Simulation summary

Task: estimate the HSE06 result for the Sb$_\text{As}$ defect (4-fold site) in orthorhombic Cu$_{4}$Ca$_{2}$GeAs$_{3}$ (space group C222, orthorhombic) (1 in every 9 substituted).
Answer: energy of substitution 0.25 eV